Computed values

BLYP predicts that trigonal Ru₂BiO₆ (space group P3̄1m, no. 162) has a N(E) within ~0.2 eV of EF of 0.799 states/eV per atom. PBEsol gives the point defect Co_Fe in filled skutterudite EuFe₄P₁₂ (1-in-8 replacement) a substitution energy E_sub of -0.5 eV. r2SCAN predicts that the (100) surface plane of tetragonal CsAgCdTe₂ (space group I4̄m2, no. 119) (6.8 Å thick) has an IP of 3.7 eV. PBEsol gives Mg3MnO4 (space group I4/mmm) (remark: not the ground state; without LO-TO splitting) a highest-frequency Γ mode without LO–TO splitting of 486 cm^-1. LDA gives the point defect V_F× (site 3 of 3) in triclinic AgHgF₆ (space group P1̄, no. 2) (32-atom supercell) a N(E) within ~0.4 eV of EF of 0.264 states/eV per atom. HSE06 gives a neutral O vacancy (site 5 of 6) in SrBiNO5 (space group P1) (32-atom cell) a calculated largest gap near EF of 1.774 eV and a calculated HOMO-LUMO energy gap ΔEHL of 1.774 eV. r²SCAN-L gives monoclinic Ti₄TaRu (space group C2/m, no. 12) a N(E) within ~0.2 eV of EF of 1.153 states/eV per atom. r2SCAN gives the point defect Ni_Pt (site 5 of 5) in tetragonal CrRhPt₁₄ (space group P4/mmm, no. 123) (1-in-28 replacement) (remark: doubtful) a total magnetization of the cell of 9.89 Bohr magnetons. MGGAC predicts that the (001) surface plane of monoclinic BaTeSe₂ (space group C2/c, no. 15) (10.8 Å thick) has a calculated E_gap of 1.3 eV. r2SCAN gives the point defect V_La× in tetragonal LaPtInGa₂ (space group P4/nmm, no. 129) (30-atom supercell) an average displacement of first-nearest-neighbor atoms away from the defect site of -0.024 Å and a maximum atomic displacement in the host lattice of 0.113 Å. r2SCAN predicts that a neutral Mg vacancy (site 1 of 3) in Mg6CrMnO8 (space group P4/mmm) (32-atom cell, from the pure elements) (remark: doubtful) has an E_form of 1.6 eV. PBEsol predicts that cubic Sc₆Ga₂O (space group Fm3̄m, no. 225) has an E_f of -1.0 eV/atom. HSE06 predicts that the point defect Alᵢ× in trigonal Zr₆AlTe₂ (space group P31m, no. 157) (relative to the pure elements, supercell of 27 atoms) (remark: doubtful: it includes the strain energy of another functional's geometry) has an E_form of 2.8 eV. PBEsol predicts that the point defect Seᵢ× in tetragonal Ni₃GeSe₄ (space group I4̄2m, no. 121) (32-atom supercell) (remark: doubtful: the cells may differ in a second way, such as a distortion that only some of them made, so their differences needn't come from the stated change) has a N(E) within ~0.4 eV of EF of 0.610 states/eV per atom. PBEsol gives tetragonal CeMnFeGe₂ (space group I4̄m2, no. 119) (remark: doubtful) a net magnetic moment μ of 0.6 μB/atom. r²SCAN+D3(BJ) predicts that the point defect Se_Te× in cubic Ta₄CuTe₄Se₄ (space group F4̄3m, no. 216) (relative to the pure elements, supercell of 52 atoms) has an E_form of -0.5 eV. HSE06 gives the (101̄0) surface plane of trigonal Ba₂NiF₆ (space group P3̄m1, no. 164) (9.9 Å thick) a net magnetic moment μ of 0.2 μB/atom. r2SCAN gives the point defect Cl_Te (3-fold site) in a sheet of As₂Te₃ (dopant: Cl, 16.7%) (remark: doubtful) an electron work function of 5.1 eV. PET-OMat-S (machine-learned potential) gives monoclinic Zr₃TiCo₄Ge₄ (space group Cm, no. 8) a cell volume per atom of 16 A^3/atom. r2SCAN predicts that hexagonal Ca₂Mg₃Ag (space group P6₃/mmc, no. 194) has a lattice parameter a of 6.117 Å, a length of lattice vector c of 9.624 Å, a mass density of 2.779 g/cm3, a mean nearest-neighbour (NN) spacing of 3.136 Å and a shortest interatomic distance of 2.966 Å. HISS predicts that the point defect Oᵢ× in monoclinic Ca₃Ga₄Al₂ (space group C2/m, no. 12) (27-atom supercell) has a N(E) within ~0.4 eV of EF of 0.214 states/eV per atom. HSE12 gives the (100) surface plane of orthorhombic SrCo₂Ga₅ (space group Immm, no. 71) (9.9 Å thick) an electron work function of 4.0 eV. HSE06 gives the point defect V_Se× (next to 1 Cd, 1 Hg and 2 Zn) in monoclinic Cd₃HgZn₂Se₆ (space group Cm, no. 8) (relative to the pure elements, supercell of 36 atoms) an E_form of 2.1 eV. PBEsol predicts that the (110) surface plane of tetragonal Ba₅Ag (space group P4/mmm, no. 123) (11.7 Å thick) has a γ_surf of 0.4 J/m². PBEsol predicts that the point defect Ag_Au in trigonal Au₂In₃ (space group P3̄m1, no. 164) (dopant: Ag, 25%) has a N(E) within ~0.4 eV of EF of 0.356 states/eV per atom. HSE06 gives AgCu2Al (space group Pmmn) (remark: doubtful: it includes the strain energy of another functional's geometry) an E_f of -0.1 eV/atom. LDA gives the point defect Cr_Nb× in rhombohedral Nb₂Cr₃Si (space group R3̄m, no. 166) (24-atom supercell) a N(E) within ~0.4 eV of EF of 0.771 states/eV per atom, a total magnetization of the cell of 0.001 Bohr magnetons and a largest atomic spin magnetic moment of 0.000 Bohr magnetons. HSE06 gives the (11-20) surface of Ba2NiP (space group R3m) (8.2 Å film) an electron work function of 2.2 eV. r2SCAN predicts that the point defect Sr_Y (18-fold site) in orthorhombic Y₂Pd₅Cu₅ (space group Pmmm, no. 47) (1-in-4 replacement) has a substitution energy E_sub of 0.9 eV. r2SCAN gives orthorhombic Cr₄N (space group Fdd2, no. 43) a N(E) within ~0.2 eV of EF of 0.965 states/eV per atom. r2SCAN gives TaZn3 (space group P63/mmc) a lattice parameter a of 5.509 Å and a length of lattice vector c of 8.929 Å. MACE-MPA-0 (machine-learned potential) predicts that the point defect Mo_Al (13-fold site) in triclinic Fe₃Al₂Si₃ (space group P1̄, no. 2) (1-in-8 replacement) has a substitution energy E_sub of 1.4 eV.